HSE06 hybrid DFT gives La3AuS6 (P-1) (-3.6% biaxial strain in the (001) plane, other dimensions held) an average nearest-neighbor distance ⟨d$_{NN}$⟩ of 2.554 Å, a minimum first-shell distance around S of 2.327 Å and a d$_{max}$ from S to its first coordination shell of 2.841 Å. r2SCAN meta-GGA gives Mn$_3$HgTe$_4$ (Pm) (remark: not the ground state) a ρ of 5.504 g/cm^3, an average nearest-neighbor distance ⟨d$_{NN}$⟩ of 2.763 Å, an a of 7.418 Å, a cell length b of 4.547 Å, a cell length c of 7.834 Å and an angle β between the conventional lattice vectors a and c of 90.03 degrees. TPSS predicts that RhAl$_3$ (Pmmn) has a mean atomic volume of 14.4 Å^3/atom. GGA-PBEsol predicts that FeIr$_4$Ge$_3$ (P4/mmm) has a computed electronic band gap of 0.00 eV.